Computed values

compound; case; theory; remark; reaction enthalpy at 298 K [eV]
reaction Ni(tmeda)Cl2(g) + 2 AlH3(N(CH3)3)(g) → Ni(s) + 2 AlCl(g) + 2 N(CH3)3(g) + 2 C2H2(g) + 2 HCN(g) + 8 H2(g); tmeda: tetramethylethylenediamine; ωB97M(2) with measured sublimation enthalpies; the same calculation in ωB97M-V missed its lab check; 10.51